{"compound": "Hf2NbAl intermetallic", "space_group": "P4/mmm, no. 123", "system": "neutral aluminum on the hafnium site (Al_{Hf}), 32 atoms/cell", "method": "r2SCAN meta-GGA", "mean outward shift of the defect site's first shell of neighbours [Å]": -0.080, "largest shift of a host atom [Å]": 0.206}
{"compound": "Sc10Ga3Sb3 (scandium gallium antimonide)", "space_group": "P-62m, no. 189", "system": "neutral scandium on the antimony site (Sc_{Sb}), 32 atoms/cell", "method": "r2SCAN meta-GGA", "mean outward shift of the defect site's first shell of neighbours [Å]": -0.006, "largest shift of a host atom [Å]": 0.227}
{"compound": "Rb2ScAgF6 (rubidium scandium silver fluoride)", "space_group": "R-3, no. 148", "system": "neutral scandium on the silver site (Sc_{Ag}), 40 atoms/cell", "method": "r2SCAN meta-GGA", "mean outward shift of the defect site's first shell of neighbours [Å]": -0.178, "largest shift of a host atom [Å]": 0.300}
{"compound": "SrRh4P3 (strontium rhodium phosphide)", "space_group": "P4/mmm, no. 123", "system": "neutral vacancy on the strontium sublattice (V_{Sr}), 32 atoms/cell", "method": "r2SCAN meta-GGA", "mean outward shift of the defect site's first shell of neighbours [Å]": -0.001, "largest shift of a host atom [Å]": 0.012}
{"compound": "K2HgSnSe4 (potassium mercury tin selenide)", "space_group": "I-42m, no. 121", "system": "neutral vacancy on the selenium sublattice (V_{Se}), 32 atoms/cell", "method": "r2SCAN meta-GGA", "mean outward shift of the defect site's first shell of neighbours [Å]": 0.115, "largest shift of a host atom [Å]": 0.775}
{"compound": "SrSc2O4 (strontium scandium oxide)", "space_group": "Fd-3m, no. 227", "system": "neutral vacancy on the oxygen sublattice (V_{O}), 56 atoms/cell", "method": "DFT (PBEsol)", "mean outward shift of the defect site's first shell of neighbours [Å]": 0.063, "largest shift of a host atom [Å]": 0.113}
{"compound": "IrRh2Zn intermetallic", "space_group": "I-4m2, no. 119", "system": "neutral vacancy on the rhodium sublattice (V_{Rh}) (site 2 of 2), 32 atoms/cell", "method": "r2SCAN meta-GGA", "mean outward shift of the defect site's first shell of neighbours [Å]": -0.027, "largest shift of a host atom [Å]": 0.086}
{"compound": "In4Ga2PAs5", "space_group": "C2, no. 5", "system": "neutral phosphorus on the indium site (P_{In}) (next to 3 As and 1 P), 36 atoms/cell", "method": "r2SCAN meta-GGA", "mean outward shift of the defect site's first shell of neighbours [Å]": -0.091, "largest shift of a host atom [Å]": 0.216}
{"compound": "LaAl3Ge2 (lanthanum aluminum germanide)", "space_group": "P6_3/mmc, no. 194", "system": "neutral aluminum on the lanthanum site (Al_{La}), 48 atoms/cell", "method": "r2SCAN meta-GGA", "mean outward shift of the defect site's first shell of neighbours [Å]": -0.067, "largest shift of a host atom [Å]": 0.086}
{"compound": "TiMoNi2Al4 intermetallic", "space_group": "Pmm2, no. 25", "system": "neutral vacancy on the aluminum sublattice (V_{Al}) (next to 4 Al, 2 Mo, 6 Ni and 2 Ti), 32 atoms/cell", "method": "r2SCAN meta-GGA", "mean outward shift of the defect site's first shell of neighbours [Å]": 0.005, "largest shift of a host atom [Å]": 0.138}
{"compound": "Nb4Ru5Ir intermetallic", "space_group": "P-1, no. 2", "system": "neutral vacancy on the niobium sublattice (V_{Nb}) (9-fold site), 30 atoms/cell", "method": "r2SCAN meta-GGA", "mean outward shift of the defect site's first shell of neighbours [Å]": -0.038, "largest shift of a host atom [Å]": 0.191}
{"compound": "RbTl2InBr4 (rubidium thallium indium bromide)", "space_group": "P2/m, no. 10", "system": "neutral vacancy on the thallium sublattice (V_{Tl}) (site 2 of 2), 32 atoms/cell", "method": "DFT (PBEsol)", "mean outward shift of the defect site's first shell of neighbours [Å]": 0.037, "largest shift of a host atom [Å]": 0.258}
{"compound": "InAl4P2As3", "space_group": "Cm", "system": "neutral Al vacancy (site 2 of 4), 30-atom cell", "method": "r2SCAN meta-GGA", "mean outward shift of the defect site's first shell of neighbours [Å]": -0.105, "largest shift of a host atom [Å]": 0.233}
{"compound": "ScHf5N6 (scandium hafnium nitride)", "space_group": "C2/m, no. 12", "system": "neutral scandium on the hafnium site (Sc_{Hf}) (site 1 of 3), 36 atoms/cell", "method": "r2SCAN meta-GGA", "mean outward shift of the defect site's first shell of neighbours [Å]": 0.005, "largest shift of a host atom [Å]": 0.020}
{"compound": "Sc3TaNb2C6 (scandium tantalum niobium carbide)", "space_group": "C2/m, no. 12", "system": "neutral niobium on the scandium site (Nb_{Sc}) (site 2 of 2), 36 atoms/cell", "method": "r2SCAN meta-GGA", "mean outward shift of the defect site's first shell of neighbours [Å]": -0.051, "largest shift of a host atom [Å]": 0.056}
{"compound": "SrCa2Au intermetallic", "space_group": "P4mm, no. 99", "system": "neutral gold on the calcium site (Au_{Ca}) (next to 4 Au, 8 Ca and 1 Sr), 32 atoms/cell", "method": "DFT (PBEsol)", "mean outward shift of the defect site's first shell of neighbours [Å]": -0.077}
{"compound": "ScAg8Zn4 intermetallic", "space_group": "C2/m, no. 12", "system": "neutral vacancy on the silver sublattice (V_{Ag}) (12-fold site), 26 atoms/cell", "method": "r2SCAN meta-GGA", "mean outward shift of the defect site's first shell of neighbours [Å]": -0.071, "largest shift of a host atom [Å]": 0.311}
{"compound": "TiNi9Sb2 (titanium nickel antimonide)", "space_group": "P4/mmm, no. 123", "system": "neutral vacancy on the nickel sublattice (V_{Ni}) (site 4 of 4), 48 atoms/cell", "method": "r2SCAN meta-GGA", "mean outward shift of the defect site's first shell of neighbours [Å]": -0.015, "largest shift of a host atom [Å]": 0.108}
{"compound": "UCoGa5 intermetallic", "space_group": "P4/mmm, no. 123", "system": "neutral vacancy on the gallium sublattice (V_{Ga}) (12-fold site), 28 atoms/cell", "method": "DFT (PBEsol)", "mean outward shift of the defect site's first shell of neighbours [Å]": -0.039, "largest shift of a host atom [Å]": 0.067}
{"compound": "Au2Cu3InSn6", "space_group": "P-3m1", "system": "neutral Cu vacancy (next to 2 Au and 6 Sn), 36-atom cell", "method": "r2SCAN meta-GGA", "mean outward shift of the defect site's first shell of neighbours [Å]": -0.078, "largest shift of a host atom [Å]": 0.080}
{"compound": "Ba2Zn3In4Sn intermetallic", "space_group": "P-4m2, no. 115", "system": "neutral vacancy on the indium sublattice (V_{In}) (site 1 of 3), 30 atoms/cell", "method": "r2SCAN meta-GGA", "mean outward shift of the defect site's first shell of neighbours [Å]": 0.026, "largest shift of a host atom [Å]": 0.179}
{"compound": "CaMg5La2 intermetallic", "space_group": "C2/m, no. 12", "system": "neutral lanthanum on the calcium site (La_{Ca}), 32 atoms/cell", "method": "r2SCAN meta-GGA", "mean outward shift of the defect site's first shell of neighbours [Å]": 0.022, "largest shift of a host atom [Å]": 0.039}
{"compound": "RhPt5In2 intermetallic", "space_group": "Pbam, no. 55", "system": "neutral rhodium on the indium site (Rh_{In}), 32 atoms/cell", "method": "r2SCAN meta-GGA", "mean outward shift of the defect site's first shell of neighbours [Å]": -0.050, "largest shift of a host atom [Å]": 0.068}
{"compound": "InAl3P2Sb2", "space_group": "Cmm2, no. 35", "system": "neutral antimony on the indium site (Sb_{In}), 32 atoms/cell", "method": "HSE06 hybrid DFT", "mean outward shift of the defect site's first shell of neighbours [Å]": 0.096, "largest shift of a host atom [Å]": 0.298}
{"compound": "Ba2La2NiTe2O12", "space_group": "R-3", "system": "neutral Ba vacancy, 38-atom cell", "method": "r2SCAN meta-GGA", "mean outward shift of the defect site's first shell of neighbours [Å]": 0.082, "largest shift of a host atom [Å]": 0.304}
{"compound": "MgCd4Zn3O8 (magnesium cadmium zinc oxide)", "space_group": "P3m1, no. 156", "system": "neutral vacancy on the zinc sublattice (V_{Zn}) (site 2 of 3), 48 atoms/cell", "method": "r2SCAN meta-GGA", "mean outward shift of the defect site's first shell of neighbours [Å]": 0.451, "largest shift of a host atom [Å]": 0.457}
{"compound": "GaB4P4Sb", "space_group": "I-4, no. 82", "system": "neutral vacancy on the antimony sublattice (V_{Sb}), 40 atoms/cell", "method": "r2SCAN meta-GGA", "mean outward shift of the defect site's first shell of neighbours [Å]": 0.202, "largest shift of a host atom [Å]": 0.203}
{"compound": "Co2Ni6SiGe3", "space_group": "Pm, no. 6", "system": "neutral silicon on the cobalt site (Si_{Co}) (next to 3 Ge, 8 Ni and 2 Si), 24 atoms/cell", "method": "r2SCAN meta-GGA", "mean outward shift of the defect site's first shell of neighbours [Å]": -0.021, "largest shift of a host atom [Å]": 0.373}
{"compound": "Sr3NbTi2O9", "space_group": "Cmmm", "system": "neutral O vacancy (site 2 of 4), 30-atom cell", "method": "r2SCAN meta-GGA", "mean outward shift of the defect site's first shell of neighbours [Å]": 0.009, "largest shift of a host atom [Å]": 0.181}
{"compound": "Rb4CuSi2O7", "space_group": "P-1, no. 2", "system": "neutral vacancy on the rubidium sublattice (V_{Rb}) (11-fold site), 28 atoms/cell", "method": "r2SCAN meta-GGA", "mean outward shift of the defect site's first shell of neighbours [Å]": 0.077, "largest shift of a host atom [Å]": 0.301}
{"compound": "KH3Cu2P2O8F2", "space_group": "C2/m, no. 12", "system": "neutral vacancy on the oxygen sublattice (V_{O}) (site 1 of 3), 36 atoms/cell", "method": "r2SCAN meta-GGA", "mean outward shift of the defect site's first shell of neighbours [Å]": -1.169, "largest shift of a host atom [Å]": 1.291}
{"compound": "SrMgNiGa", "space_group": "R3m", "system": "neutral Ga-on-Ni antisite, 32-atom cell", "method": "r2SCAN meta-GGA", "mean outward shift of the defect site's first shell of neighbours [Å]": 0.114, "largest shift of a host atom [Å]": 0.180}